The reaction [C4H9O3P]H* + HfCl4 → [C4H9O3P]HfCl3* + HCl at a full inhibitor layer of butylphosphonic acid (bound by BuPO3H2 + OH* → PC4H10O3* + H2O; 3.4 per nm²), less one molecule per cell, on amorphous MoO3 with 4.1 OH per nm² (a model of molybdenum's native oxide) (1.46 nm² cell) was studied in rev-vdW-DF2//r²SCAN+rVV10 (remark: not checked against measurements; a structure isn't fully relaxed; one patch of a glass that a learned potential made; the reference layer relaxed to a lower form), where its reaction energy (from the separated reactants to the separated products) equals -0.92 eV.
Within rev-vdW-DF2, C₂H₆* dissociation to C₂H₅* + H* on Si-terminated PtSi(011) (cell axes ordered b < a < c) (remark: not checked against measurements) is found to have a reaction energy (each species adsorbed separately) of -1.07 eV.
Within r²SCAN+rVV10, the reaction O-[C5H13O2Si]* + Hf(NMe2)4 → O-Hf(NMe2)3* + [C5H13O2Si]NMe2 (Hf(NMe2)4 = tetrakis(dimethylamido)hafnium) at a full inhibitor layer of trimethoxy(propyl)silane (bound by Si(nPr)(OMe)3 + H* → SiC5H13O2* + CH4O; 2.0 per nm²) on amorphous WO3 with 4.1 OH per nm² (a model of tungsten's native oxide) (1.46 nm² cell) (remark: not checked against measurements; one patch of a glass that a learned potential made) is found to have a reaction energy (from the separated reactants to the separated products) of -0.30 eV.
the elementary step cyclo[C(CH₂CH₃)(O)CHCHCHCH]* + O* -> cyclo[C(CH₂CH₃)(O)CCHCHCH]* + OH* on the Ru(10-15) surface was studied in rev-vdW-DF2 (remark: not checked against measurements), where its reaction energy (each species adsorbed separately) equals 0.25 eV.
Within r²SCAN+rVV10//rev-vdW-DF2, RhF₆(ad) + H(ad) → RhF₅(ad) + HF(ad) on RhSi(011) (MnP prototype, Si termination, b < a < c) (remark: this method puts whole depositions too far uphill) is found to have a reaction energy (each species adsorbed separately) of -1.24 eV.
Within optB88-vdW//rev-vdW-DF2, the reaction Mo(NH2)Cl2* → Mo(NH)Cl2* + H* on Mo/N-terminated β-Mo2N(001) (remark: this method puts whole depositions too far uphill) is found to have a reaction energy (each species adsorbed separately) of 0.14 eV.
Within rev-vdW-DF2, the reaction SiH2F2* → SiHF2* + H* on Si-terminated C49-TiSi2(021) (axes a < c < b) (remark: not checked against measurements) is found to have a reaction energy (each species adsorbed separately) of -0.90 eV.
Within r²SCAN+rVV10, the reaction [C6H5S]* + HfCl4 → Cl* + [C6H5S]HfCl3 at a full inhibitor layer of benzenethiol (bound by PhSH → C6H5S* + ½ H2; 5.4 per nm²), less one molecule per cell, on Cu (111), bare (slab cell with a surface area of 1.48 nm²) (remark: not checked against measurements) is found to have a reaction energy (from the separated reactants to the separated products) of 0.93 eV.